Simulation summary

Compound	Symmetry	Case	Theory	Lowest zone-center optical phonon frequency (negative if imaginary) [1/cm]
LaAgTe	P4/nmm	+0.75% uniaxial strain along [100]	GGA-PBEsol	33.41
Pt₅Tl	Cmmm, orthorhombic	-	r2SCAN meta-GGA	69.71